[DFT-r2SCAN] In₂GeP₂ (space group R3m): volumetric mass density = 4.78 g/cm3, cohesive energy of the solid = 3.32 eV/atom
[DFT-r2SCAN] Y₂PtC (space group P6₃/mmc): volume per atom = 19.7 Å³/atom
[DFT-r2SCAN] KAg₂SbS₄ (space group I4̄2m): volumetric mass density = 4.13 g/cm3, formation energy with respect to competing phases = -6 meV per atom
[a calculation of masses (PBEsol's bands fitted to HSE06's, without spin-orbit coupling)] Ba2HfSnO6 (space group P4/mmm), carriers: electrons: minimum eigenvalue of the electron effective mass tensor at the HSE06 level = 0.33 mₑ, effective mass m* of electrons along the axis of largest mass from the HSE06 hybrid functional = 0.50 mₑ, density of states effective mass for electrons m_de with the HSE06 hybrid functional = 0.37 mₑ, assured electron density-of-states effective mass (HSE06) = 0.37 mₑ, electron Fermi-surface complexity factor calculated with the HSE06 hybrid functional = 1.0, assured Fermi surface complexity factor for electrons from HSE06 = 1.0
[r2SCAN, from the optical spectrum] AgBr₂ (space group C2/m), wavelength: 633, thickness: 10: intraband plasma frequency = 3.60 eV
[DFT-HSE06] Li5AuN2 (space group P6/mmm): computed E_g (direct) = 1.67 eV
[DFT-r2SCAN] alpha-potassium nitrate: electronic contribution to the dielectric constant = 2.08, frequency of the lowest-lying optical mode = 57 cm^-1, highest zone-centre vibrational frequency including the LO shift = 1478 cm^-1, Pekar factor 1/ε_∞ − 1/ε_0 = 0.243
[r2SCAN+rVV10] Rb2Zn2AsP (space group P-6m2): formation energy with respect to competing phases = 9 meV per atom
[r2SCAN+rVV10] BaAu₂GeSe₄ (space group P4̄2₁c): E_f = -0.77 eV/atom
[DFT-r2SCAN] zinc peroxide (space group Pa3̄): conduction-band effective mass = 1.95 mₑ
[DFT-r2SCAN] LiAgB₂ (space group P3m1): magnetization M = 0.00 Bohr magnetons per atom
[r2SCAN+rVV10] SrZn₂As₂ (space group P3̄m1): volume per atom = 22.1 Å³/atom
[DFT-r2SCAN] Pt5CdP (space group P4/mmm): magnetization M = 0.00 Bohr magnetons per atom
[DFT-HSE06] CuAuS (space group Cmcm): electronic contribution to the dielectric constant = 7.89, min ω_opt(Γ) = 42 cm^-1, highest zone-centre vibrational frequency including the LO shift = 370 cm^-1
[DFT-PBEsol] LaNi5Sb3 (space group Cmcm): magnetization M = 0.00 Bohr magnetons per atom
[DFT-r2SCAN] CdZnGe₂O₆ (space group P2₁/c): conduction-band effective mass = 0.30 mₑ